DFT results

1. CrTi₂HfN₄ (P2/m, #10), (001) plane strained biaxially by +1.6%: DFT-LDA magnetic moment 0.13 μ_B/atom
2. PbTiO3 (Pm-3m), on the lattice of PbHfO3: PBE0 theoretical direct gap Eg,dir 3.571 eV